compound  symmetry  case  method  calculated E_LUMO − E_HOMO [eV]  net μ_spin per cell [μB]  highest spin moment of any atom [μB]
HfS₃  P2₁/m, #11  cobalt incorporated on the hafnium sublattice, substituted fraction x = 1/8  HSE06  0.396  1  2.150